* reactant complex of the gas-phase reaction Si(CH3)3(NHSi(CH3)3) + Si(OH)2(OSiH3)2 → Si(CH3)3(OSi(OH)(OSiH3)2) + Si(CH3)3(NH2), singlet; second reactant: a molecular model of a geminal silanol; surface modeled: silica: ωB97X-D3(BJ) entropy at 298 K and 1 bar relative to the separated reactants -196.8 J/(mol K), total Hirshfeld charge on the first reactant's atoms 0.09 e